## wurtzite AlN [P63mc, hexagonal], phosphorus-for-aluminum substitution, charge -1, spin 1/2, about Cs symmetry, nucleus: Al with 4 N at 1.87 to 1.90 Å, 6.63 Å from the atom with the most spin, mean of 2 alike
PBEsol on HSE06 geometries results
remark: this charge is never the stable one; rough, as it's sensitive to the k-mesh; the isotropic part lacks core polarization
²⁷Al Fermi contact coupling A_iso: 8.95 MHz
²⁷Al anisotropic hyperfine constant b (A∥ = a + 2b): 0.27 MHz

## α-Al2O3 [R-3c, rhombohedral], tantalum-for-aluminum substitution, charge 0, spin 1, about C3 symmetry, nucleus: Al with 6 O at 1.84 to 1.97 Å, 2.85 Å from the atom with the most spin, mean of 3 alike
PBEsol on HSE06 geometries results
remark: the isotropic part lacks core polarization
²⁷Al Fermi contact coupling A_iso: 2.39 MHz
²⁷Al anisotropic hyperfine constant b (A∥ = a + 2b): 0.72 MHz